Q: What does DFT-PBEsol give for vacancies created by randomly removing Si atoms in tantalum silicide (Ta2Si) (space group I4/mcm, no. 140) (6.2 defects per 100 lattice sites, i.e. 19% of the Si sublattice)?
A: The RMS atomic displacement from lattice sites is 0.10 Å and the largest principal strain against the perfect crystal at equal volume (in any cell, uncertain by up to 2 points) is 0.5 %.